Computed values

## Hg3Sn2S2Te3 (No. 160)
HSE06 results
calculated band gap: 0.00 eV

## BeZn3Se4 (No. 215), under uniaxial strain of -1.5% in the [001] direction
MS-B86bl results
hole mass (harmonic mean over directions): 0.389 m_e
energy relative to the unstrained cell: 1.405 meV/atom
uniaxial stress, positive in tension: -1.328 GPa

## ordered Sn0.125Ge0.875 (No. 115)
r2SCAN results
bulk modulus: 66 GPa

## PtAuAg10 (No. 8)
TM results
calculated band gap: 0.00 eV

## SrO2 (I4/mmm), +1% uniaxial strain along [100]
HSE06 results
lattice constant c: 6.679 Å
density: 4.717 g/cm³
mean distance to the nearest neighbour: 1.846 Å
shortest distance from Sr to its first shell of neighbours: 2.607 Å
longest distance from Sr to its first shell of neighbours: 2.616 Å
mean transverse strain: -0.287 %
expt.: unstrained SrO2 (CaC2 type, I4/mmm): c = 6.59 Å; unstrained SrO2 (I4/mmm): density 4.78 g/cm³

## La4Au3Pb (No. 25)
mBEEF results
density of states within about 0.2 eV of the Fermi level: 0.889 states/eV per atom

## Co6NiTa2V2 (No. 156), biaxially strained by -1.5% in the (0001) plane
rMS-RPBEl results
density of states within about 0.4 eV of the Fermi level: 0.838 states/eV per atom

## PdTe (No. 225)
LDA results
density of states within about 0.2 eV of the Fermi level: 0.636 states/eV per atom
mean Fermi velocity: 9.286 10⁵ m/s